r2SCAN+rVV10 run on Hf₈Co₄SnSb₃ [Cm] finished: enthalpy of formation = -0.46 eV atom⁻¹